According to HSE06 hybrid DFT, Al on Ga's site next to N on O's site in InGaZnO4 (P2/m) (with its cations ordered, in its lowest form at each charge) (remark: the pair may not be bound; its two charges lie on unlike sites or axes; not checked against measurements) has a transition level above valence band (0/-1) of 2.27 eV, a pressure coefficient of the transition level's height above the valence band (0/-1) of -5 meV/GPa and a pressure coefficient of the transition level's depth below the conduction band (0/-1) of 28 meV/GPa.

At the r2SCAN+rVV10 level, the etch step (*O)3Si(OH) + HCl(g) → (*O)3SiCl + H2O(g) (HCl replacing OH) on amorphous SiO2 with 4.1 OH per nm² (at a site where one Si atom starts bonded to O at 1.60, O at 1.63, O at 1.64, O at 1.64 Å, 1.45 nm² cell) (remark: one patch of a glass that a learned potential made; one site of one small amorphous model; the surface is metastable, as it has a lower form) shows a zero-point correction to the activation barrier (from the adsorbed state) of 0.06 eV, a zero-point correction to the transition-state energy (relative to the separated reactants) of 0.11 eV, a zero-point correction to the adsorption energy before reaction of 0.05 eV and a zero-point correction to the reaction energy (from the separated reactants to the separated products) of 0.04 eV.

According to harmonic transition-state theory on optB88-vdW//rev-vdW-DF2, the surface reaction O<sub>2</sub>(ads) → 2 O(ads) on Ru(0001) with 1.9 preadsorbed EtCp ligands per nm² (1.59 nm² cell) (remark: the same calculation in rev-vdW-DF2 missed its lab check on clean surfaces' barriers; no saddle, as the path falls straight to the products) has a log10 of the backward rate constant in s⁻¹ (300 °C, per site at unit coverages) of -16.0.

According to r2SCAN ΔSCF on r2SCAN+rVV10 geometries, a C atom (bonded to H and 2 C, and to Al of the surface) of intact adsorbed thiophene on clean (0001)-oriented α-Al<sub>2</sub>O<sub>3</sub> surface (coverage 0.73 per nm²) (remark: not checked against measurements) has a core-level C 1s binding-energy shift (relative to C bonded to H and 2 C in gaseous thiophene) of 0.28 eV, an initial-state part of the C 1s shift (relative to C bonded to H and 2 C in gaseous thiophene) of 1.20 eV and a final-state (screening) part of the C 1s shift (relative to C bonded to H and 2 C in gaseous thiophene) of -0.92 eV.

At the r2SCAN meta-GGA level, interstitial B at the 30° Shockley partial in Si (Fd-3m) (Burgers vector 1/6⟨112⟩, line along ⟨110⟩, glide plane (111), core structure: glide set, with its core atoms paired along the line, one defect per 15.4 Å of line) shows a distance from B to its nearest atom (in the bulk, charge +1) of 2.02 Å and a Löwdin charge of B (in the bulk, charge +1) of -0.68 e.

At the HSE06 hybrid DFT level, Mo<sub>i</sub> in monoclinic hafnium oxide (charge +2, spin 1, about Ci symmetry) (remark: the ground state is unsure) shows a net spin on all the Hf atoms of 0.03 electrons, a net spin on all the Mo atoms of 1.56 electrons and a net spin on all the O atoms of 0.41 electrons.

At the rev-vdW-DF2 level, Cp-covered Mo(111) (1.55 nm² cell) (remark: at best metastable in rev-vdW-DF2; a forced packing, past saturation) shows a work function (5.8 per nm²) of 4.43 eV and a mean Bader charge per adsorbate (5.8 per nm²) of -0.49 e.

According to r2SCAN-D4//ωB97X-D3(BJ), the gas-phase dissociation MeNH2 → CH2NH2 + H (parent molecule: methylamine) (remark: not checked against measurements) has a bond dissociation energy at 0 K of 3.70 eV.